DFT results

compound	case	method	remark	binding energy (positive if bound) relative to interstitial H 7.3 Å into the bixbyite In2O3 (Fermi level at mid-gap of bixbyite In2O3) [eV]
near-interfacial N-on-O defect (H added) in Al₂O₃ (amorphous) on In₂O₃(001) (bixbyite)	at a depth of 2.5 Å from interface 1 in bixbyite In₂O₃	r2SCAN	one site in one model; includes a wider rearrangement of the stack; an unsure charge correction; the passivant doesn't stay bonded at the defect; its depth differs with its charge; not checked against measurements	0.31